Q: What does PBE+D3(BJ) give for ReMoS2Te2 [P3m1, No. 156]?
A: The density of states N(E) averaged over approximately E_F ± 0.4 eV is 0.453 states/eV per atom.

Q: What does PET-OMAD-S (machine-learned potential) give for BaAl2HfO6 [P4/mmm] (at 6 GPa)?
A: The lowest ω_opt(Γ) (< 0 if imaginary) is -224.1 cm^-1.

Task: estimate the r2SCAN result for ordered W0.75Mo0.25O3 [I4mm, No. 107] (under 4 GPa).
Answer: lattice parameter a 7.476 Å, lattice parameter c 7.844 Å, ρ 6.359 g/cc, average nearest-neighbor distance ⟨d_NN⟩ 1.816 Å, shortest W–X distance (X in the first shell) 1.742 Å and longest W bond length in the first coordination shell 1.894 Å

Task: estimate the PBEsol result for rutile SnO2 (under 8 GPa).
Answer: volume strain ε_V -3.799 %

Experimentally, Y2Si2O7 (P21/c) has a shear modulus of 61 GPa (γ, ceramic), a Young's modulus of 155 GPa (γ, ceramic) and a Poisson's ratio of 0.27 (γ, ceramic).
Task: estimate the MACE-MPA-0 (machine-learned potential) result for gamma-Y2Si2O7.
Answer: G_H 60.14 GPa, isotropic Young's modulus in the Voigt–Reuss–Hill (VRH) scheme 155.7 GPa, ΔE (vs. P21/m phase) -10.23 meV/atom, Poisson's ratio (Voigt–Reuss–Hill average) 0.294, speed of sound (longitudinal, polycrystalline) 7.250 km s⁻¹ and transverse sound velocity v_t of the polycrystalline aggregate 3.916 km s⁻¹

Task: estimate the optB88-vdW result for the Co-Pd-Fe compound Co2PdFe [P21/m, No. 11].
Answer: computed energy band gap 0.0 eV

Q: What does PBE give for α-Si3N4 (applied [11-20]–[0001] shear of +4.5%)?
A: The E(ε) − E(0) is 8.391 meV/atom and the stress in shear is 5.568 GPa.

Q: What does r2SCAN give for TaO2H [P4/mmm] (on the lattice of TaO2F)?
A: The computed smallest direct gap is 1.669 eV.